Simulation summary

Calculations on the gas-phase dissociation ScPhCl2 → ScCl2 + Ph with CCSD(T)//ωB97X-D3(BJ) (remark: not checked against measurements) yield an energy required to break the bond at T = 0 K of 3.89 eV. Calculations on the gas-phase dissociation Sn(vinyl)3 → Sn(vinyl)2 + C2H3 with CCSD(T)//ωB97X-D3(BJ) (remark: not checked against measurements) yield an energy required to break the bond at T = 0 K of 1.87 eV.